Simulation summary

Pd₂Mn (#12) / SevenNet-0 (machine-learned potential) (remark: not the ground state) / GH: 32.24 GPa / Young's modulus (Voigt–Reuss–Hill average): 87.92 GPa / VRH Poisson's ratio: 0.363 / polycrystalline longitudinal sound velocity: 3.934 km/s / S-wave velocity of the polycrystalline material: 1.822 km/s / Debye temperature from elastic wave velocities: 246.3 K